First-principles data

FeB-type ZrGe, Zr-site Hf, 1 in 16 by PET-MAD-S 1.6 (machine-learned potential) → ΔE$_{sub}$ 0.41 eV
Au5Cu in P-62m, (10-10) surface, 17.0 Å film by hybrid DFT (HSE06) (remark: doubtful: it includes the strain energy of another functional's geometry) → surface energy γ 1.02 J/m^2
HfTa4VC4 in P2/m, S substituting for C (next to 2 Hf, 3 Ta and 1 V), 1 in 16 by DFT (r2SCAN) → density of states N(E) averaged over approximately E$_{F}$ ± 0.4 eV 0.358 states/eV per atom
Co$_{2}$CaP$_{2}$ in P4/nmm, (100) face, 11.5 Å film by hybrid DFT (HSE06) (remark: doubtful: it includes the strain energy of another functional's geometry) → surface energy γ 1.15 J/m^2
Ca2VO3 in C2/m, Cr substituting for V, 1 in 8 by DSH → theoretical largest spacing between adjacent energy levels near the Fermi level 3.983 eV, theoretical HOMO-LUMO gap 3.983 eV, total spin magnetic moment of the cell 1 μB, maximum site-projected spin moment 3.455 μB
fcc Fe in Fm-3m, Sb substituting for Fe, 1 in 27 by hybrid DFT (HSE06) → density of states N(E) averaged over approximately E$_{F}$ ± 0.4 eV 0.506 states/eV per atom, spin polarization around the Fermi energy -68.98 %, total spin magnetic moment of the cell 78.9 μB, maximum site-projected spin moment 3.208 μB
ZnIrCa$_{4}$ in C2/c, (001) face, 8.2 Å film by DFT (r2SCAN) → density of states N(E) averaged over approximately E$_{F}$ ± 0.2 eV 0.825 states/eV per atom
Al$_{6}$P$_{2}$AsSb$_{3}$ in P3m1, Sb-site Se (site 1 of 3), 1 in 12 by hybrid DFT (HSE06) → theoretical largest spacing between adjacent energy levels near the Fermi level 0.783 eV, theoretical HOMO-LUMO gap 0.000 eV
GaIn$_{3}$Cu$_{4}$O$_{8}$ in P2/m, O-site Cl (site 3 of 4), 1 in 16 by DFT (r2SCAN) → ΔE$_{sub}$ 3.26 eV
Nb$_{2}$Ta, (001) surface slab, about 10 Å thick, with Hf for the outermost Nb by HSE12 → vacuum work function 3.30 eV
PdPt$_{2}$Ta in Pmmn, (001) face, 14.5 Å film by DFT (PBEsol) → surface energy γ 2.09 J/m^2
Ga$_{2}$ZnCu$_{9}$ in P4/mmm, neutral Cu-on-Ga antisite, 48-atom cell, from the pure elements by PET-OMAD-S (machine-learned potential) → defect formation energy 0.47 eV
Cu4PdO8 in F-43m by hybrid DFT (HSE06) (remark: doubtful) → enthalpy of formation -0.04 eV atom⁻¹
InBi$_{3}$S$_{6}$ in Cm, Bi-site Zn (site 3 of 3), 1 in 9 by r2SCAN+rVV10 → lattice parameter a 6.795 Å, b lattice parameter 3.917 Å, lattice constant c 18.70 Å, doped-site bond distance d$_{avg}$, averaged over the 6 nearest neighbours 2.990 Å, ΔV$_{atom}$/V$_{atom}$ -1.908 %
SnSiO$_{4}$ in C222$_{1}$ by MACE-MPA-0 (machine-learned potential) → volume 17.9 Å³ per atom
Cr$_{3}$TlSe$_{5}$ in P$\bar{1}$ by DFT (PBEsol) → lattice parameter a 3.624 Å, b lattice parameter 10.08 Å, lattice constant c 11.21 Å
NiFe$_{2}$P in I$\bar{4}$, (110) face, 12.5 Å film by DFT (r2SCAN) → surface energy γ 1.36 J/m^2
Mg2Ag3In in Cmmm, (010) surface, 20.8 Å film by DFT (LDA) (remark: doubtful: it includes the strain energy of another functional's geometry) → surface energy γ 1.03 J/m^2
V5Pd7 in C2/m by DFT (r2SCAN) → minimum atomic pair distance r$_{min}$ 2.589 Å
V$_{3}$WTa$_{2}$C$_{6}$ in P$\bar{1}$ by DFT (r2SCAN) → density of states N(E) averaged over approximately E$_{F}$ ± 0.4 eV 0.459 states/eV per atom
half-Heusler NiMgSb, Mg-site In, 1 in 8 by hybrid DFT (HSE06) → ΔE$_{sub}$ 0.48 eV
Zn$_{2}$TiMg, (110) surface slab, about 9 Å thick, with Al for the outermost Mg by DFT (PBEsol) → vacuum work function 4.55 eV
GaHf$_{4}$AsN$_{2}$ in P$\bar{6}$m2 by PET-OMAD-S (machine-learned potential) → enthalpy of formation -1.30 eV atom⁻¹
AgPd$_{8}$, (100) surface slab, about 8 Å thick ({110} on the underlying cubic axes) by DFT (r2SCAN) → density of states N(E) averaged over approximately E$_{F}$ ± 0.2 eV 1.722 states/eV per atom
VMo$_{3}$S$_{4}$Se$_{4}$ in Imm2 by r2SCAN+rVV10 → lattice parameter a 3.243 Å, b lattice parameter 25.18 Å, lattice constant c 5.613 Å
Ti$_{2}$Hf$_{2}$CN$_{3}$ in P4/mmm, C-site B, 1 in 4 by DFT (PBEsol) → density of states N(E) averaged over approximately E$_{F}$ ± 0.4 eV 0.345 states/eV per atom
Fr$_{3}$As in P6$_{3}$/mmc by DFT (r2SCAN) → volume 52.8 Å³ per atom
CsZnInCl6 in P312, (11-20) surface, 12.9 Å film by hybrid DFT (HSE06) → theoretical E$_{g}$^dir 4.926 eV
ZnMg$_{2}$Ba$_{3}$ in P4/mmm by DFT (PBEsol) → theoretical bandgap 0.00 eV
Ni$_{2}$Ti$_{2}$GeSi in Pmc2$_{1}$, (010) face, 7.0 Å film by DFT (PBEsol) → vacuum work function 4.07 eV
FePd9Sn2 in P4/mmm, neutral Fe-on-Sn antisite, 24-atom cell, from the pure elements by DFT (r2SCAN) → defect formation energy 1.53 eV
InGa2PAs2 in P3m1, neutral As vacancy (next to 4 In), 36-atom cell, from the pure elements by DFT (r2SCAN) → defect formation energy 2.04 eV